Calculated properties

PBE predicts that GeSi4C5 (space group P3m1) has a harmonic average of the effective mass of holes over crystal directions of 0.559 m0.
HSEsol predicts that tetragonal perovskite barium metatitanate has a calculated energy gap of 3.16 eV. As measured, it has a band gap of 3.2 eV (undoped).
PBEsol gives CoFe (space group P4/nmm) an a of 2.433 Å, a length of lattice vector c of 7.297 Å, a ρ of 8.825 g/cm³ and a mean nearest-neighbour (NN) spacing of 2.417 Å. In the lab, CoFe (wairauite, Pm-3m) shows a density of 8.23 g/cm³ (calculated from X-ray cell).
PBEsol gives monoclinic Gd2O3 (space group C2/m) (-3.6% biaxial strain in the (001) plane) a net magnetic moment μ of 2.80 μ_B/atom.